Computed values

We ran HISS on an iron dopant on an aluminum site (Fe(Al)) in sapphire (Al2O3) (total magnetic moment 4 μB for q = -1 and 3 μB for q = -2) (remark: such values missed their lab check) and found that its E(q = -1, R_eq of q = -2) − E(q = -1, R_eq of q = -1) is 1.23 eV, its Huang–Rhys factor in charge state -1, starting from the geometry of charge state -2 is 18, its ħω_eff, charge state q = -1, along the -1/-2 configuration coordinate is 57 meV, its E(q = -2, R_eq of q = -1) − E(q = -2, R_eq of q = -2) is 1.20 eV, its Huang–Rhys factor in charge state -2, starting from the geometry of charge state -1 is 19 and its ħω_eff, charge state q = -2, along the -1/-2 configuration coordinate is 54 meV.

When F on O's site in a stack of monoclinic ZrO2(010) between TiN(001) electrodes with 5.5 more O per nm² (2.0 Å from the electrode's outer plane at interface 1, at a site bonded to 1 Ti + 2 Zr, 9.2×10¹³ per cm²) is calculated with DFT-r2SCAN (remark: one site in one model; not checked against measurements), the E_form (E_F = electrode Fermi level, μ referenced to molecular F2 and O2) is -0.83 eV.

When an aluminum dopant on a hafnium site (Al(Hf)) in ferroelectric orthorhombic HfO2 (charge 0, spin 1/2, about C1 symmetry, nucleus: Hf with 7 O at 2.04 to 2.27 Å, 3.69 Å from the atom with the most spin) is calculated with PBEsol on HSE06 geometries (remark: a lower, rearranged state exists; the electron may be partly the host's own; the isotropic part lacks core polarization), the isotropic component of the ¹⁷⁷Hf hyperfine tensor is -6.24 MHz and the dipolar ¹⁷⁷Hf hyperfine coupling constant T (A∥ = a_iso + 2T) is 0.10 MHz.

When a rearranged form of bare β-Ga2O3(010), after adsorbing 2.9 HBr per nm² (1.37 nm² cell) is calculated with r2SCAN+rVV10, the vacuum level shift relative to the unmodified surface, referenced to the electrostatic potential deep in the slab is -0.09 eV.

We ran rev-vdW-DF2 on Ir(111) with subsurface interstitial H (most favorable subsurface site in the 2.15–4.3 Å depth range for the most weakly adsorbed atom at a coverage of 10.3 H atoms per nm² (6 per supercell), the rest left on the surface) and found that its largest H-induced displacement of a host atom (all H atoms in the cell combined) is 0.07 angstrom and its energy cost of the host-lattice distortion caused by all H atoms in the cell together is 0.26 eV.

We ran ωB97M-V//ωB97X-D3(BJ) on the gas-phase dissociation 4-NCC6H4NH2⁻ → C6H6N⁻ (SMILES Nc1cc[c]cc1) + CN (parent molecule: 4-aminobenzonitrile) (remark: not checked against measurements; unsure, as CCSD(T) disagrees; more diffuse functions might bind the anion more; the ion is at best metastable; a dipole-bound anion wouldn't show in this basis) and found that its dissociation energy at 0 K is 4.93 eV.

When SiCl2I2 on Si-terminated CoSi2(111) is calculated with optB88-vdW//rev-vdW-DF2 (remark: the same calculation in rev-vdW-DF2 missed its lab check on binding energies), the ΔG of adsorption at 200 °C and a pressure of 10 Pa, harmonic adsorbate model is 0.64 eV, the ΔG of adsorption at 300 °C and a pressure of 10 Pa, harmonic adsorbate model is 0.91 eV and the ΔG of adsorption at 400 °C and a pressure of 10 Pa, harmonic adsorbate model is 1.17 eV.

We ran DD-r2SCAN on a platinum substitutional (Pt(Si)) in Si-I (total magnetic moment 1 μB for q = +1 and 0 μB for q = 0) (remark: the spin is unsure; the carrier changes its orbital on the way; such barriers missed their lab check, and real ones can be far lower) and found that its Marcus barrier height for hole trapping at the defect with charge 0 is 0.07 eV.